Nb2O3 in P6322; r2SCAN meta-GGA; energy of formation: -2.48 eV per atom
SrSnGeO5 in C2/c; r²SCAN+rVV10; energy of formation: -2.36 eV per atom
ScMoO4 in C2/m; r²SCAN0; energy of formation: -2.80 eV per atom
ScHf3N in Pmn21; r2SCAN meta-GGA; energy of formation: -0.81 eV per atom
La2Mn6Rh7RuO24 in R-3; HSE06 hybrid DFT; energy of formation: -1.66 eV per atom
AgCuCdGeSe4 in I-4; HSE06+D3; energy of formation: -0.38 eV per atom
Mo26Ag in Im-3m, no spin; r2SCAN meta-GGA; energy of formation: 0.08 eV per atom
HgSn3SbP in P21/m; r2SCAN meta-GGA; energy of formation: 0.07 eV per atom
InSbTe in Pnma; r²SCAN+rVV10; energy of formation: -0.30 eV per atom
K2TeO3 in P-3; r2SCAN meta-GGA; energy of formation: -1.65 eV per atom
Sr2Pd4Zn5 in Fmmm; r2SCAN meta-GGA; energy of formation: -0.56 eV per atom
Nb3Be3C in Fd-3m; r2SCAN meta-GGA; energy of formation: -0.27 eV per atom
rock-salt ScN in Fm-3m; r2SCAN meta-GGA; energy of formation: -2.18 eV per atom [measured: formation enthalpy -284.5 kJ/mol, or -1.474 eV/atom (single crystal, 298 K)]
SrYGa3O7 in Cmm2; r2SCAN meta-GGA; energy of formation: -2.66 eV per atom
Sc2Mg2Pd in I4/mmm; r2SCAN meta-GGA; energy of formation: -0.39 eV per atom
InGaSe3 in P61; r2SCAN meta-GGA; energy of formation: -0.71 eV per atom
CsTmW2O8 in C2/c; HSE06 hybrid DFT; energy of formation: -2.54 eV per atom
DyOsB2 in Pnma; r2SCAN meta-GGA; energy of formation: -0.65 eV per atom
CaCuP in P63/mmc; r²SCAN+rVV10; energy of formation: -1.00 eV per atom
Ge2P2S6 in Pc; r²SCAN+rVV10; energy of formation: -0.29 eV per atom
Ni21Pb2P6 in Fm-3m, no spin; r2SCAN meta-GGA; energy of formation: -0.35 eV per atom
Hf36CuSn18P17 in P-3m1; r2SCAN meta-GGA; energy of formation: -0.85 eV per atom
La2B4O9 in P-1; HSE06 hybrid DFT; energy of formation: -3.00 eV per atom
NiW23N48 in C2; r2SCAN meta-GGA; energy of formation: -0.19 eV per atom